DFT results

| Crystal | Space group | Case | Method | Remark | Result |
|---|---|---|---|---|---|
| Ag2Al2S3Te | C2, monoclinic | - | hybrid DFT (HSE06) | - | shortest Al–neighbor distance in the first coordination shell 2.265 Å; largest Al–ligand distance in the first coordination shell 2.271 Å |
| kyanite (Al2SiO5) | P-1 | +1% biaxial strain in the (001) plane | DFT (r2SCAN) | doubtful: a label or description may not fit the structure that was computed | shortest Al–neighbor distance in the first coordination shell 1.813 Å; largest Al–ligand distance in the first coordination shell 2.002 Å; strain perpendicular to the (001) plane -0.564 % |
| GaAlN2 | Cm | - | DFT (r2SCAN) | - | shortest Al–neighbor distance in the first coordination shell 1.882 Å; largest Al–ligand distance in the first coordination shell 1.908 Å |
| intermetallic Ag2Cu3Al5 | Cm, monoclinic | - | DFT (r2SCAN) | - | shortest Al–neighbor distance in the first coordination shell 2.389 Å; largest Al–ligand distance in the first coordination shell 3.267 Å |